Simulation summary

balanced reaction MoO2I2(g) + 3 CH3CH2OH(g) ⟶ Mo(s) + 2 HI(g) + 2 H2O(g) + 3 CH3CHO(g) by rev-vdW-DF2 (remark: this method missed its lab check, putting depositions too far uphill) -> electronic energy of reaction 3.22 eV, free energy of reaction, ΔGr, at 200 °C and a partial pressure of 1 bar for each gas 0.65 eV, free energy of reaction, ΔGr, at 300 °C and a partial pressure of 1 bar for each gas 0.22 eV, free energy of reaction, ΔGr, at 400 °C and a partial pressure of 1 bar for each gas -0.22 eV
the reaction Rh(acac)(CO)2(g) + 1/2 BH3(g) → Rh(s) + 1/2 BH2OC(CH3)(CHC(CH3)(O))(g) + 2 CHCOH(g) + 1/2 CO2(g), acac: acetylacetonate by r2SCAN+rVV10//rev-vdW-DF2 (remark: this method missed its lab check, putting depositions too far uphill) -> electronic energy of reaction 4.29 eV, free energy of reaction, ΔGr, at 200 °C and a partial pressure of 1 bar for each gas 3.03 eV, free energy of reaction, ΔGr, at 300 °C and a partial pressure of 1 bar for each gas 2.79 eV, free energy of reaction, ΔGr, at 400 °C and a partial pressure of 1 bar for each gas 2.54 eV